crystal; space group; system; theory; remark; result
Cr2MnTeO8; Cmmm, #65; -; r2SCAN+rVV10; "not the ground state; doubtful: the average over energy may be far from the value at the Fermi level itself, and can even change the other way"; spin polarization P close to the Fermi level 89.72 %
In2Ni2Sr; -; slab model of the (001) surface, thickness t ≈ 10 Å (ordered-cell indices), Tl substitution at the outermost In sites; BLYP; doubtful; mean density of states in a window of roughly ±0.2 eV centred on EF 0.679 states/eV per atom
InZr4N2; Cmcm, #63; -; r2SCAN+D3(BJ)-ATM; -; mean density of states in a window of roughly ±0.4 eV centred on EF 0.366 states/eV per atom
YAgSe2; P-421m; (100) surface, 9.9 Å film; r2SCAN+rVV10; doubtful: it includes the strain energy of another functional's geometry; surface formation energy 0.73 J/m²
Pb3S2I2 (110); C2/m, #12; t_film = 12.3 Å; HISS+SOC; -; calculated bandgap energy 2.25 eV
BaSiSe3 (001); C2/m, #12; t_film = 5.3 Å; vdW-DF3-opt1; doubtful: it includes the strain energy of another functional's geometry; surface formation energy 0.25 J/m²
Mo3V4Ti; P4/mmm, #123; Ti_V^0, 32-atom supercell, elemental reference states; rMS-RPBEl; doubtful: it includes the strain energy of another functional's geometry; E_f 0.24 eV
AlGaPt2Sr (100); I-4m2, #119; t_film = 6.3 Å; DFT (PBEsol); -; surface formation energy 1.15 J/m²